Computed values

Task: estimate the r2SCAN+D3(BJ) result for a neutral vacancy on the Mo sublattice (v(Mo)) (site 3 of 3) in Mo3S5Se3V (No. 156) (36 atoms per supercell, pure elements as reference).
Answer: formation energy 6.1 eV

Task: estimate the BEEF-vdW result for a neutral Ge-on-Cl antisite (site 2 of 2) in Li2PbGeCl6 (R3) (40-atom cell, from the pure elements) (remark: doubtful: it includes the strain energy of another functional's geometry).
Answer: formation energy 4.3 eV

Task: estimate the DFT (PBEsol) result for the neutral Al self-interstitial (Al(i)) in AlInLa (No. 157) (27 atoms per supercell, pure elements as reference) (remark: doubtful: a reported test of magnetic order or of stability may not show what is said of it).
Answer: formation energy 0.2 eV

Task: estimate the DFT-LDA result for a neutral O interstitial in CuGe2P3 (Imm2) (30-atom cell, from the pure elements) (remark: doubtful: it includes the strain energy of another functional's geometry).
Answer: formation energy -1.7 eV